compound; space group; method; result
Rb2MnV2O6Cl2; No. 45; r²SCAN+U; "average Bader volume per Rb atom 27.2 Å^3; average Bader volume per Mn atom 11.4 Å^3; average Bader volume per V atom 7.7 Å^3; average Bader volume per O atom 17.8 Å^3; average Bader volume per Cl atom 31.5 Å^3"
Cu(O2)F; C2221; r²SCAN+rVV10; "CIELAB lightness 79; a* 0.00; colour coordinate b* -4; CIELAB chroma C* 4"
Ti4ZnGa11; P4mm; DFT (r2SCAN); B_0 112 GPa
CsLuMgSe3; Cmcm; r²SCAN+rVV10; "electric field gradient V_zz at Cs 6.32 ×10²¹ V/m²; (V_xx − V_yy)/V_zz at the Cs site 0.01; magnitude of the Cs quadrupole coupling constant 0.525 MHz; highest-frequency Cs NQR line 0.112 MHz; electric field gradient V_zz at Lu 9.68 ×10²¹ V/m²; (V_xx − V_yy)/V_zz at the Lu site 0.41"
Rb3PuO4(OH)2·3H2O; No. 15; r²SCAN+U; net magnetization 0.045 T
Y2Pt5Ga; No. 107; DFT (r2SCAN); (ρλ)_max (worst transport axis) 25.4 ×10⁻¹⁶ Ω m²
Li2PuAsN; No. 140; DFT (r2SCAN); "average QTAIM charge of Li 0.87 e; average QTAIM charge of Pu 1.70 e; average QTAIM charge of As -1.77 e; average QTAIM charge of N -1.68 e"
Cs3AuPo; No. 176; r²SCAN+rVV10; "unscreened Drude plasma energy 2.04 eV; lowest of the three principal unscreened plasma energies 0.64 eV; lowest plasmon energy 1.67 eV; photon-energy span of the clear window above the plasmon 0.60 eV; solar absorptance of an opaque sample 75 %; light transmittance τ_v of a 10 nm layer 86 %"
Ca2LaYTe4; No. 10; r²SCAN+rVV10; "number of electrons in occupied 5d states per La atom 2.3; number of electrons in occupied 4f states per La atom 0.2; barycentre of the filled part of the La 4f band referenced to the Fermi energy -2.50 eV; number of electrons in occupied 4d states per Y atom 2.1; number of electrons in occupied 5s states per Te atom 1.7; barycentre of the filled part of the Te 5s band referenced to the Fermi energy -12.43 eV"
NaLiPuCl5; No. 15; r²SCAN+rVV10 shifted to the HSE06 gap; "n_∞ 1.63; clamped-ion dielectric permittivity ε(∞) 2.67; 589 nm refractive index 1.65; static electronic birefringence 0.014; birefringence Δn at 589 nm 0.011; Abbe's number 44"
FrGdS2; No. 166; r²SCAN+rVV10; average volume per atom 30.1 Å^3/atom
SrGaMoO5; No. 15; r²SCAN+U; "number of electrons in occupied 2p states per O atom 5.0; mean energy of the filled oxygen 2p states measured from the valence band edge -3.73 eV"
CsCu2Sc3Se6; No. 12; DFT (r2SCAN); "density of states effective mass for electrons 1.9 m₀; N_C (300 K) 6.5e+19 cm^-3; energy of the next conduction band above the lowest one 0.44 eV; m_h* 0.50 m₀; hole DOS mass m_dh 0.66 m₀; N_v at 300 K 1.3e+19 cm^-3"
Pd3Ga2S2; No. 166; DFT (r2SCAN); "number of electrons in occupied 4d states per Pd atom 9.1; barycentre of the filled part of the Pd 4d band referenced to the Fermi energy -3.61 eV; number of electrons in occupied 4s states per Ga atom 1.4; barycentre of the filled part of the Ga 4s band referenced to the Fermi energy -5.85 eV; number of electrons in occupied 4p states per Ga atom 1.7; barycentre of the filled part of the Ga 4p band referenced to the Fermi energy -3.85 eV"
SrAgZnGe2; No. 119; DFT (r2SCAN); computed energy gap 0.00 eV
Fr2NaHoBr6; No. 225; r²SCAN+rVV10; E(VB) − E(VB−1) 0.00 eV
Bi3MgZn2O8; No. 2; hybrid DFT (HSE06); "largest unsigned sphere-projected magnetic moment among oxygen sites 0.16 μ_B; largest unsigned sphere-projected magnetic moment among bismuth sites 0.12 μ_B"
Y6InTe5; C2/m; r²SCAN+rVV10; enthalpy of formation -1.44 eV/atom
RbNa3Li12Si4O16; No. 87; r²SCAN + SOC; "valence-band spin splitting 0.00 meV; α (VB spin splitting) 0.00 eV Å; CB spin splitting 0.00 meV; conduction band spin splitting parameter α_c 0.00 eV Å"
CsFePuCl6; No. 5; r²SCAN+U; "size of the spin moment per iron atom with spin-orbit interaction included 3.62 μ_B; size of the spin moment per plutonium atom with spin-orbit interaction included 4.55 μ_B; total spin moment (SOC included) 0.86 μB per formula unit"
Sr2TbPaP4; No. 10; r²SCAN+rVV10; "hole mass along an axis tilted 12° from [101] 0.24 m₀; hole effective mass along [010] 0.59 m₀; hole mass along an axis tilted 10° from [10−1] 2.1 m₀"
Na5UO6; C2/m; hybrid DFT (HSE06); computed minimum direct band gap 0.89 eV
Ca4As2S; I-42d; r²SCAN + SOC; "valence-band spin splitting 0.00 meV; CB spin splitting 0.00 meV"
InMo4Se8; No. 216; DFT (r2SCAN); computed energy gap 0.36 eV